First-principles data

praseodymium oxyselenide (Pr2O2Se) (P-3m1, trigonal) by DFT-HSE06 (remark: 4f levels left out) => calculated E_gap 3.1 eV
K6AsI3 (P-31c, trigonal) by DFT-PBE => net magnetic moment μ 0.0 μ_B/atom
NiZrF6 (R-3) by r²SCAN+rVV10 => maximum local magnetic moment 1.73 Bohr magnetons, μ_0M_s 0.00 T, energy gain of the FM state over the most stable alternative spin configuration -2 meV per magnetic atom
ScMgGe (P4/nmm) by DFT-r2SCAN => K_0 75 GPa